Calculated properties

| formula | symmetry | case | functional | remark | formation energy relative to that of off-center N on Al's site [eV] |
|---|---|---|---|---|---|
| HfAl | Cmcm | N-vacancy pair (N_i–V_Al), in a hole beside the vacant site | DFT (PBEsol) | not checked against measurements | -0.35 |